First-principles data

formula  functional  remark  result
LiCl(100) [Fm-3m] grown on CuGaS2(110) [I-42d]  r2SCAN+rVV10  -  work of separation per unit area 0.338 J m⁻²; shortest nearest-neighbor distance across the interface 2.41 Å; interface dipole -0.868 eV
PbTi3O7(001) [P21/m] grown on TeO2(110) [P41212]  r2SCAN+rVV10  -  work of separation per unit area 0.955 J m⁻²; shortest nearest-neighbor distance across the interface 1.88 Å; interface dipole 0.469 eV
Bi3Se4(0001) [R-3m] grown on TiSi2(021) [Cmcm]  r2SCAN+rVV10  -  work of separation per unit area 0.990 J m⁻²; shortest nearest-neighbor distance across the interface 2.30 Å; CPD -0.0391 eV
Ia-3 In2O3(110) on Pna21 LiB3O5(100)  r2SCAN+rVV10  -  work of separation per unit area 1.39 J m⁻²; shortest nearest-neighbor distance across the interface 1.40 Å; interface dipole -0.463 eV
MgSb2O6(001) [P42/mnm] grown on Ba2OTe(001) [P4/nmm]  r2SCAN+rVV10  -  work of separation per unit area 0.920 J m⁻²; shortest nearest-neighbor distance across the interface 2.48 Å; interface dipole 1.93 eV
Pt(100) [Fm-3m] grown on FeSi(100) [P213]  r2SCAN+rVV10  this method failed a lab check: work of separation  work of separation per unit area 4.78 J m⁻²
RuO2(100) [P42/mnm] grown on SrCN2(01-12) [R-3m]  r2SCAN+rVV10  this method failed a lab check: work of separation  work of separation per unit area 0.899 J m⁻²
TiC(100) [Fm-3m] grown on Cu2HgSiS4(010) [Pmn21]  r2SCAN+rVV10  this method failed a lab check: work of separation  work of separation per unit area 0.868 J m⁻²